Task: estimate the r²SCAN ΔSCF result for an O atom (neighbours In at 2.20 Å (which has 5 O), In at 2.21 Å (5 O), In at 2.30 Å (5 O), In at 2.37 Å (5 O); 2.26 Å from the defect) at an O vacancy holding one H (charge +1; as H on metal; the missing O was bonded to 4 In; nearest metals In at 1.9 Å, In at 2.3 Å, In at 2.3 Å, In at 2.4 Å and In at 3.8 Å) in amorphous In-Ga-Zn oxide (In:Ga:Zn = 5:1:6) (remark: not checked against measurements; a learned potential made the glass; without the cell's charged background, about 0.2 eV higher per unit of positive charge).
Answer: ΔBE(O 1s) relative to the O mean in the defect-free film 0.21 eV